{"formula": "amorphous InGaZnO4 of low density (4.75 g/cm³)", "case": "Ga atom (neighbours O at 1.84, 1.86, 1.91 and 1.94 Å; nearest metal Ga at 2.81 Å; 4.01 Å from the defect) at an O vacancy holding two H (charge +1; as H2; the missing O was bonded to 1 Ga and 2 Zn; nearest metals Ga at 1.8 Å, Zn at 2.6 Å, Zn at 2.8 Å, In at 3.1 Å and Ga at 3.7 Å)", "xc": "r2SCAN meta-GGA", "remark": "a learned potential made the glass; the structure isn't a minimum in HSE06; this form is never the stable one in HSE06", "spin-up minus spin-down s-electron count in the atomic PAW sphere [electrons]": 0.002, "p-orbital spin population in the atom's PAW sphere [electrons]": -0.001, "n_d↑ − n_d↓ in the atom's PAW sphere [electrons]": 0.002}
{"formula": "amorphous Ga-Zn oxide (Ga:Zn = 2:1)", "case": "O atom (neighbours Ga at 1.88 Å (which has 4 O), Ga at 1.89 Å (3 O), Ga at 1.92 Å (4 O); 3.13 Å from the defect) at an O vacancy (charge +1; the missing O was bonded to 3 Ga; nearest metals Ga at 1.8 Å, Ga at 1.8 Å, Ga at 2.6 Å, Ga at 3.5 Å and Ga at 3.5 Å)", "xc": "HSE06 on r2SCAN geometries", "remark": "a learned potential made the glass; this form is never the stable one in HSE06", "spin-up minus spin-down s-electron count in the atomic PAW sphere [electrons]": 0.007, "p-orbital spin population in the atom's PAW sphere [electrons]": 0.056}